DFT results

Y₅Pd₄In [P4/mmm], (101)-oriented surface, d_slab = 13.7 Å by rev-vdW-DF2 (remark: doubtful: it includes the strain energy of another functional's geometry) → E_surf 1.6 J m⁻²
CaAuInGa [C2/m], (100)-oriented surface, d_slab = 10.4 Å by SOGGA (remark: doubtful: it includes the strain energy of another functional's geometry) → E_surf 0.8 J m⁻²
CrAl [Imma], (110) surface, 8.6 Å film by GGA-PBEsol (remark: doubtful) → E_surf 2.5 J m⁻²
TiCoP [Pnma], (001) surface, 6.8 Å film by GGA-PBEsol → E_surf 3.0 J m⁻²
LaYO2Te [I4mm], (100) surface, 4.0 Å film by r²SCAN → E_surf 0.8 J m⁻²
DyAl [Pm-3m], (110) surface, 5.0 Å film by PBEsol+SOC → E_surf 1.1 J m⁻²
RuIrCo₃ [Imm2], (010)-oriented surface, d_slab = 3.5 Å by r²SCAN (remark: doubtful: it includes the strain energy of another functional's geometry) → E_surf 2.4 J m⁻²
LaPdSb₂ [P4/nmm], (100)-oriented surface, d_slab = 9.0 Å by HSE (remark: doubtful: it includes the strain energy of another functional's geometry) → E_surf 0.9 J m⁻²